According to r²SCAN, CeAuIn [P-62m] has a CIELAB lightness L* of 78, a CIELAB a* of 3, a yellowness (b*) of 6 and a C*_ab of 7.
According to r²SCAN, Mo2Rh [I4/mmm] has a CIELAB lightness L* of 85, a CIELAB a* of -2, a yellowness (b*) of 2 and a C*_ab of 3.
At the r²SCAN level, BaPdAl2 [Cmcm] shows a CIELAB lightness L* of 72, a CIELAB a* of 2, a yellowness (b*) of 8 and a C*_ab of 8.
At the r²SCAN level, delta-AuSn [P63/mmc] shows a CIELAB lightness L* of 91, a CIELAB a* of 0.00, a yellowness (b*) of 4 and a C*_ab of 4.
At the r²SCAN level, La3Pt2 [R-3] shows a CIELAB lightness L* of 79, a CIELAB a* of 0.00, a yellowness (b*) of 18 and a C*_ab of 18.
At the r²SCAN level, Bi5Cu4S10 [C2/m] shows a CIELAB lightness L* of 69, a CIELAB a* of 0.00, a yellowness (b*) of -3 and a C*_ab of 3.
According to r²SCAN, L10 PdAu has a CIELAB lightness L* of 80, a CIELAB a* of 1, a yellowness (b*) of 6 and a C*_ab of 6.
At the r²SCAN level, SrSn2 [P-3m1] shows a CIELAB lightness L* of 77, a CIELAB a* of -1, a yellowness (b*) of 0.00 and a C*_ab of 1.
At the r²SCAN level, Mg4BiSbN [Cmcm] shows a CIELAB lightness L* of 59, a CIELAB a* of -4, a yellowness (b*) of -11 and a C*_ab of 11.
At the r²SCAN level, La2RhZn7 [P-4m2] shows a CIELAB lightness L* of 82, a CIELAB a* of 3, a yellowness (b*) of 3 and a C*_ab of 4.
At the r²SCAN level, CrRh3S4 [P-43m] shows a CIELAB lightness L* of 78, a CIELAB a* of -3, a yellowness (b*) of 6 and a C*_ab of 7.
At the r²SCAN level, Rh2ZnB2 [I4/mmm] shows a CIELAB lightness L* of 72, a CIELAB a* of -1, a yellowness (b*) of -1 and a C*_ab of 1.